CdMg₂Te₆Zn₃ [P3m1] (+1.6% (0001) biaxial strain) was studied in DFT-PBEsol, where its lowest zone-center optical phonon frequency (negative if imaginary) equals 21.18 cm^-1. Within DFT-PBEsol, BBe₂F₂FrO₃ [R32] is found to have a lowest zone-center optical phonon frequency (negative if imaginary) of 61.27 cm^-1, an average ε_∞ of 2.423, a long-wavelength index of refraction (isotropic average) of 1.556 and an optical birefringence (extraordinary minus ordinary) of -0.063. Within DFT-PBEsol, Zr3Ga [P63/mmc] is found to have a lowest zone-center optical phonon frequency (negative if imaginary) of 78.38 cm^-1. Within DFT-PBEsol, RuGa2 [Fddd] (at 1.5 GPa) is found to have a lowest zone-center optical phonon frequency (negative if imaginary) of 78.97 cm^-1. CaSb₂Ti [R3m] was studied in DFT-r2SCAN, where its lowest zone-center optical phonon frequency (negative if imaginary) equals 110.8 cm^-1. Within DFT-HSE06, M-yttrium tantalate [C2/c] is found to have a lowest zone-center optical phonon frequency (negative if imaginary) of 116.8 cm^-1. Within DFT-PBEsol, Si₄TaTi₂W [Pmm2] is found to have a lowest zone-center optical phonon frequency (negative if imaginary) of 76.05 cm^-1. chalcopyrite magnesium silicon nitride [I4̄2d] (at 20 GPa) was studied in DFT-r2SCAN, where its lowest zone-center optical phonon frequency (negative if imaginary) equals 319.1 cm^-1, its average lattice thermal conductivity at 300 K equals 75.56 W/m-K, its phonon thermal conductivity perpendicular to the c-axis at 300 K equals 80.23 W/m-K, its c-axis κ_lat at 300 K equals 66.21 W/m-K and its average lattice thermal conductivity of the isotopically pure crystal at 300 K equals 80.56 W/m-K. When MgSiN2 (Pna21) at ambient pressure is measured, the thermal conductivity is 21.9 W/(m K) (ceramic) and the thermal conductivity is 23 W/(m K) (ceramic, 300 K). Within DFT-PBEsol, GePd₅ [C2/m] is found to have a lowest zone-center optical phonon frequency (negative if imaginary) of 82.75 cm^-1. Within DFT-PBEsol, AlHfSc [P4/nmm] is found to have a lowest zone-center optical phonon frequency (negative if imaginary) of 76.37 cm^-1, a basal-plane resistivity due to electron-phonon scattering at 300 K of 52.02 μΩ cm, a 300 K lattice-scattering resistivity along c of 82.52 μΩ cm, an EPC constant λ of 0.415 and a mean free path l_e of conduction electrons at 300 K of 3.264 nm. YHfCu4Al2 [P-6m2] was studied in DFT-PBEsol, where its lowest zone-center optical phonon frequency (negative if imaginary) equals 100.3 cm^-1, its basal-plane resistivity due to electron-phonon scattering at 300 K equals 15.88 μΩ cm, its 300 K lattice-scattering resistivity along c equals 64.93 μΩ cm, its EPC constant λ equals 0.237 and its mean free path l_e of conduction electrons at 300 K equals 9.779 nm. Within PET-OMat-S (machine-learned potential), C₂CoLu [Amm2] (strained +1.5% in shear between [001] and [010]) is found to have a lowest zone-center optical phonon frequency (negative if imaginary) of 170.5 cm^-1. GaAl4Sb2N3 [C2] was studied in DFT-PBEsol, where its lowest zone-center optical phonon frequency (negative if imaginary) equals -86.49 cm^-1. AlN₂RuZr₄ [P6̄m2] was studied in PET-MAD-S 1.6 (machine-learned potential), where its lowest zone-center optical phonon frequency (negative if imaginary) equals 62.85 cm^-1. Within DFT-HSE06, Ag₂SSc₂SeTe₂ [P1] (lattice fixed to that of Ag₂In₂SeSTe₂) is found to have a lowest zone-center optical phonon frequency (negative if imaginary) of 30.29 cm^-1. PdSeO3 [P21/m] was studied in rVV10, where its lowest zone-center optical phonon frequency (negative if imaginary) equals 98.00 cm^-1. Within DFT-r2SCAN, ordered LaSn₀.₂₅Ge₀.₇₅ [Cm] (-3% (010) biaxial strain, out-of-plane dimension fixed) is found to have a lowest zone-center optical phonon frequency (negative if imaginary) of 64.90 cm^-1. Within DFT-PBEsol, FePt2Zn [P4/mmm] is found to have a lowest zone-center optical phonon frequency (negative if imaginary) of 82.54 cm^-1. Within DFT-PBEsol, NiSi [Pmmn] (+3% shear strain between [010] and [100]) is found to have a lowest zone-center optical phonon frequency (negative if imaginary) of 175.3 cm^-1. Within DFT-r2SCAN, magnesium tungstate [P2₁/c] is found to have a lowest zone-center optical phonon frequency (negative if imaginary) of 11.65 cm^-1. Gd₃OSc [Pm3̄m] (+2.4% (001) biaxial strain, out-of-plane dimension fixed) was studied in DFT-PBEsol (remark: not the ground state), where its lowest zone-center optical phonon frequency (negative if imaginary) equals 95.98 cm^-1. Within DFT-HSE06, Ca2Os2Ge2C [C2/m] is found to have a lowest zone-center optical phonon frequency (negative if imaginary) of 108.5 cm^-1. Ge₂LaPdSi [I4mm] (-2% (100) biaxial strain) was studied in DFT-PBEsol, where its lowest zone-center optical phonon frequency (negative if imaginary) equals 96.33 cm^-1. Within PET-MAD-S 1.6 (machine-learned potential), HgInPS [R3m] is found to have a lowest zone-center optical phonon frequency (negative if imaginary) of 28.20 cm^-1.